## In2GaAs3 (Cmc21), (100) surface, 4.1 Å film
PBEsol results
E_vac − E_VBM: 5.37 eV

## KAg2PSe4 (#121)
r2SCAN+rVV10 results
me*: 0.18 mₑ

## TiSi7C8 (#8), v(C)^{0} (site 1 of 8), 32-atom cell, from the pure elements
r2SCAN results
formation energy: 4.62 eV

## Zr2Sn (Pnma), neutral Sn-on-Zr antisite (site 2 of 2), 24-atom cell
HSE06 results
density of states N(E) averaged over approximately EF ± 0.4 eV: 0.566 states/eV per atom

## AgHg2InS4 (Cm), (010) surface, 8.2 Å film
HSEsol results
calculated band-gap energy: 2.09 eV

## Cd5S2Se3 (Imm2), (100) surface, 6.3 Å film
LDA results
remark: doubtful: it includes the strain energy of another functional's geometry
E_surf: 0.56 J/m²

## Ca3N (#193), H(i)^{0}, 24-atom cell
r2SCAN+D3(BJ)-ATM results
density of states N(E) averaged over approximately EF ± 0.4 eV: 0.446 states/eV per atom

## RhPt2Ga2 (#164)
r2SCAN+SOC results
density of states N(E) averaged over approximately EF ± 0.2 eV: 0.211 states/eV per atom

## BaMgO2 (P4/nmm)
PBEsol results
lowest ω_opt(Γ) (< 0 if imaginary): 80.34 cm^-1

## La2Pd6B(0001) surface (#164), 15.9 Å film
HSE06 results
density of states N(E) averaged over approximately EF ± 0.2 eV: 0.261 states/eV per atom

## SrHfB2C2 (#164)
PBEsol results
density of states N(E) averaged over approximately EF ± 0.4 eV: 0.178 states/eV per atom

## Mg2ZnHgSe4 (#8)
MACE-MPA-0 (machine-learned potential) results
isotropic aggregate VS: 1.900 km s⁻¹
elastic Debye temperature θD: 211.0 K

## HfTe5 (#63), Na(Hf), 1 in 6
PET-OMAD-S (machine-learned potential) results
remark: doubtful: it includes the strain energy of another functional's geometry
ΔE_sub: 2.76 eV

## Sc5Co4Pd(110) surface (#123), 8.7 Å film
HSE06 results
work function: 3.81 eV

## W3MoS6Se2 (#187)
mTASK results
calculated gap between the highest occupied and lowest unoccupied levels: 0.177 eV

## CrPd5P (P4/mmm)
PBEsol+DMFT results
max. long-lived d moment (PM state): 4.213 Bohr magnetons
instantaneous d-shell moment (maximum over sites): 4.323 Bohr magnetons